Simulation summary

Formula  Space group  Case  Method  Remark  Result
hexagonal Ti<sub>2</sub>AlC  P6<sub>3</sub>/mmc  palladium diffusion by exchange with a vacancy, substitutional on the Al site, paired with V_Al  RPBE on r2SCAN geometries  not checked against measurements; activation energies built on it missed their lab check  E<sub>m</sub> in the (001) plane 0.85 eV; highest transition-state energy among the impurity hops, referenced to the ground-state impurity–vacancy complex 0.19 eV
cubic HfN  Fm-3m  under uniaxial tension along [110], all other stress components relaxed  r²SCAN  -  volume strain ε<sub>V</sub> in tension at ε = 15% 7.3 %; volume strain ε<sub>V</sub> in tension at ε = 17.5% 8.7 %
the reaction SiI2OH* → SiI2* + OH* on Si-terminated Mo5Si3(110)  -  -  harmonic transition-state theory on RPBE//rev-vdW-DF2  -  200 °C forward rate constant, log10(k/s⁻¹) 8.7; 300 °C forward rate constant, log10(k/s⁻¹) 9.4; 400 °C forward rate constant, log10(k/s⁻¹) 10.0; log10 of the site-normalized backward rate constant in s⁻¹ at unit coverages, 300 °C 8.3
W at the Σ7 (321)[-111] symmetric tilt grain boundary in fcc Rh  -  one solute atom per 0.81 nm²  r²SCAN  only its sign was checked against measurements; the host has moments that may be an artifact  Rice-Wang change in cleavage work per impurity atom (negative when embrittling), impurity at its minimum-energy site on either cleaved surface -0.27 eV; ΔW<sub>sep</sub> (solute at its lowest-energy fracture-surface site) -0.05 J/m^2
reaction C2H6* → 2 CH3* on Mo/Si-terminated tetragonal MoSi2(110)  -  -  harmonic transition-state theory on RPBE//rev-vdW-DF2  -  log10 of the site-normalized backward rate constant in s⁻¹ at unit coverages, 300 °C -4.6; common logarithm of the reaction probability per molecule striking the surface from the gas at 300 °C -28.7
MgF<sub>2</sub> (110)  -  ligand transfer F* + AlCl(CH3)2 → CH3* + AlFCl(CH3), which hands CH3 to a top Mg atom (originally bonded to 5 F; already with 1 CH3 in place of as many F), 1.58 nm² surface cell  RPBE//r2SCAN+rVV10  not checked against measurements  pre-reaction adsorption energy, negative for a bound state -0.85 eV
non-crystalline In–Ga–Zn oxide with [In]:[Ga]:[Zn] = 1:2:1  -  O atom (bonded to 1 In, 1 Ga and 2 Zn; to 1 Ga and 2 Zn without the defect; 3.66 Å from the defect) at interstitial H (charge -1; as a hydroxyl; nearest metals Zn at 2.5 Å, Zn at 2.5 Å, Ga at 2.6 Å, Ga at 2.6 Å and Ga at 2.9 Å)  HSE06 on r2SCAN geometries  such values missed their lab check; a learned potential made the glass; metals trap two of the electrons, and in HSE06 such forms are almost never as stable as charge +1; includes a lasting rearrangement of the glass; the sign means little, as η is near 1  ¹⁷O NMR quadrupolar coupling parameter C_Q 2.96 MHz
Mg-substituted 4H-SiC (P63mc, 2.78% of C atoms replaced, dopant density 1.3×10²¹ cm⁻³)  -  periodic array of neutral dopants, site beside 4 Si (quasi-cubic), at the undoped r2SCAN lattice, site symmetry 1, no spin-orbit coupling  r²SCAN  not checked against measurements; another form is close in energy, and other methods may prefer it  VBM energy of the doped crystal relative to the pristine VBM, after alignment at the host cores -0.129 eV; Bloch character retained by the valence band edge 86 %; Mg contribution to the valence band maximum 0.2 %; host-core-aligned shift of the conduction band minimum (CBM) with doping 0.164 eV; spectral weight retained by the conduction band edge 65 %; proportion of the CBM wavefunction residing on Mg 1.7 %